First-principles data

Crystal & System & Theory & Remark & Segregation energy from a substitutional site in bulk NiSi (negative if bound) [eV] \\
\hline
Ru-for-Ni substitution at the (101) twin interface in MnP-type NiSi & substituting for Ni 1.8 Å from the boundary plane, one solute atom per 1.01 nm² & r2SCAN & not checked against measurements & 0.21 \\
Cu substituting for Si at the coincidence interface of Pnma NiSi(010) with Ta-terminated WC-type TaN(0001) & substituting for Si 3.2 Å from the interface plane, one solute atom per 1.42 nm², matched at 5:19 surface cells, rotated by 7.4°, TaN strained by 3.5% and -3% & r2SCAN & not checked against measurements; an idealized interface, with no sites tried inside the TaN & -0.23 \\